Simulation summary

| compound | symmetry | system | method | remark | result |
|---|---|---|---|---|---|
| NbOS | - | isolated sheet, +2.4% equibiaxial in-plane strain | PBEsol | - | density of electronic states g(E) within roughly 0.2 eV on either side of the Fermi level 1.187 states/eV per atom; strain-induced change in total energy 19.68 meV atom⁻¹; avg. in-plane σ2D (tension > 0) 4.509 N/m |
| Hf₂ZrTiO₈ | P4̄2m, no. 111 | (001)-plane biaxial strain: -1.5% | PBEsol | without LO-TO splitting | highest phonon wavenumber at q = 0 (without LO–TO splitting) 742 1/cm |